DFT results

* gas-phase reaction WF6(SMe2) → WF6 + Me2S: PBE0-D3(BJ) d_reactant(W-S), leaving ligand 2.719 Å, total Wiberg-Mayer bond order to the leaving ligand 0.45, relaxed bond stiffness (inverse compliance) of the bond being cleaved 64 N/m, QTAIM charge of the leaving ligand in the reactant 0.28 e, ΔE_elec for dissociation into unrelaxed fragments 124 kJ/mol